{"formula": "bare AlN (10-10) substrate", "case": "N atom (in H3N2; bonded to H and N, and to Al of the surface) of the adsorbed product of the step N2H4 → NHNH2* + H* (N2H4 dissociates at a bond to H), surface concentration Γ = 1.08 nm⁻²", "xc": "r2SCAN ΔSCF on r2SCAN+rVV10 geometries", "remark": "not checked against measurements; the product may have lower forms", "core-level N 1s binding-energy shift (relative to N bonded to 2 H and N in gaseous N2H4) [eV]": -2.39, "initial-state part of the N 1s shift (relative to N bonded to 2 H and N in gaseous N2H4) [eV]": -0.24, "final-state (screening) part of the N 1s shift (relative to N bonded to 2 H and N in gaseous N2H4) [eV]": -2.15}
{"formula": "the reaction SiH2I2* → SiHI2* + H* on Si-terminated Mo3Si(110) precovered with 3.7 N(CH3)2 per nm²", "case": "1.35 nm² cell", "xc": "rev-vdW-DF2", "remark": "not checked against measurements; the layer rearranges into a higher form than its reference, and a lower one may exist; the search may have missed a lower arrangement of the layer", "reaction energy (each species adsorbed separately) [eV]": -0.05}
{"formula": "amorphous ternary oxide containing gallium and zinc in a mole ratio of 1 to 2", "case": "Zn atom (bonded to 4 O; 3.30 Å from the defect) at an O vacancy holding one H (charge -1; as H on metal; the missing O was bonded to 4 Zn; nearest metals Zn at 1.7 Å, Zn at 2.0 Å, Zn at 2.3 Å, Zn at 2.7 Å and Zn at 3.3 Å)", "xc": "LAK on r2SCAN geometries", "remark": "such values missed their lab check; a learned potential made the glass; it may ionize in a larger cell; metals trap two of the electrons, and in HSE06 such forms are almost never as stable as charge +1; includes a lasting rearrangement of the glass", "quadrupole coupling C_Q of ⁶⁷Zn [MHz]": 26.9}
{"formula": "Pbcn-phase HfO2 with La and Nb substituting 6.25% and 6.25% of the cations, respectively", "case": "0% biaxial strain relative to the polar phase's (001) plane, lowest-energy orientation for this phase, one Hf28La2Nb2O64 SQS cell", "xc": "HSE06 on r2SCAN+rVV10 geometries", "remark": "not checked against measurements", "calculated band gap (counting any defect levels) [eV]": 5.02}